Simulation summary

compound & case & method & remark & isotropic ¹¹⁵In hyperfine coupling [MHz] & principal ¹¹⁵In hyperfine value (smallest in size) [MHz] & principal ¹¹⁵In hyperfine value (middle in size) [MHz] & principal ¹¹⁵In hyperfine value (largest in size) [MHz] \\
\hline
amorphous In-Ga oxide (In:Ga = 1:2) & In atom (neighbours O at 2.08, 2.12, 2.19, 2.21, 2.21 and 2.45 Å; nearest metal Ga at 3.28 Å; 5.79 Å from the defect) at an O vacancy holding one H (charge 0; as H on metal; the missing O was bonded to 1 In and 2 Ga; nearest metals Ga at 1.7 Å, Ga at 1.9 Å, Ga at 3.0 Å, Ga at 3.2 Å and In at 3.3 Å) & r²SCAN & not checked against measurements; a learned potential made the glass; it may ionize in a larger cell; this method's Ga and In couplings were 30 to 70% too small in two measured radicals; the isotropic part lacks core polarization; this form is never the stable one in HSE06 & 129 & 127 & 128 & 132 \\
amorphous In-Ga-Zn oxide (In:Ga:Zn = 2:1:1) & In atom (neighbours O at 2.11, 2.12, 2.14, 2.16 and 2.36 Å; nearest metal Ga at 2.98 Å; 2.35 Å from the defect) at an O vacancy with one H 2.3 Å away (charge 0; as H on metal; the missing O was bonded to 4 In; the metals nearest to the vacant site are In at 1.9 Å, In at 2.3 Å, In at 2.6 Å, In at 2.8 Å and In at 3.5 Å) & LAK on r2SCAN geometries & not checked against measurements; a learned potential made the glass; the isotropic part lacks core polarization; this form is never the stable one in HSE06 & 147 & 133 & 135 & 172 \\
amorphous InGaZnO4 of low density (4.75 g/cm³) & In atom (neighbours O at 2.00, 2.06, 2.12 and 2.13 Å; nearest metal In at 3.20 Å; 2.42 Å from the defect) at an O vacancy holding one H (charge 0; as H on metal; the missing O was bonded to 3 In; nearest metals In at 2.2 Å, In at 2.3 Å, In at 2.4 Å, Zn at 3.2 Å and In at 3.7 Å) & r²SCAN & not checked against measurements; a learned potential made the glass; it may ionize in a larger cell; this method's Ga and In couplings were 30 to 70% too small in two measured radicals; the isotropic part lacks core polarization; this form is never the stable one in HSE06 & -66.0 & -58.0 & -66.0 & -73.0 \\
amorphous In-Zn oxide (In:Zn = 2:1) & In atom (neighbours O at 2.08, 2.12, 2.13, 2.19 and 2.28 Å; nearest metal In at 3.29 Å; 4.27 Å from the defect) at an O vacancy with one H 2.6 Å away (charge 0; as H on metal; the missing O was bonded to 3 In and 1 Zn; the metals nearest to the vacant site are In at 1.8 Å, Zn at 1.9 Å, In at 2.2 Å, In at 2.7 Å and In at 3.4 Å) & LAK on r2SCAN geometries & not checked against measurements; a learned potential made the glass; the structure isn't a minimum in HSE06; it may ionize in a larger cell; the isotropic part lacks core polarization; this form is never the stable one in HSE06 & 85.0 & 83.0 & 84.0 & 88.0 \\